First-principles data

Within DFT (r2SCAN), BaVSe4 (space group P1) is found to have a largest atom-resolved magnetic moment of 1.36 μB and a J_s of 0.00 T.

Within DFT (r2SCAN), Cu2Ir12Ta13 (space group I4/mmm, No. 139) is found to have a modulus of rigidity of 109 GPa and an elastic modulus (E) of 288 GPa.

Within r2SCAN+rVV10, Pt5Ge2As3 (space group Pnma, No. 62) (spin-restricted) is found to have a formation energy per atom of -0.3 eV/atom.

LiY2O2N (space group R3m) was studied in hybrid DFT (HSE06), where its computed energy band gap equals 3.6 eV.

Within r2SCAN+rVV10, Zn7Al2Sn2GeTe8 (space group P-4m2) is found to have a net magnetic moment μ of 0.0 μ_B/atom.

LuB3O6 (space group Pca21, No. 29) (spin-restricted) was studied in DFT (r2SCAN), where its volume equals 9 Å^3/atom.

Within G0W0@r2SCAN, GeS2 (germanium disulfide) (space group P-42c, No. 112) (start: r²SCAN) is found to have a smallest vertical quasi-particle gap at the G₀W₀ level with an r²SCAN reference of 5.13 eV and a lowest direct bandgap relative to the fundamental bandgap (one-shot GW from r2SCAN) of 0.08 eV.

Ba3B2 (space group P63/mcm) was studied in DFT (r2SCAN), where its volume equals 43 Å^3/atom.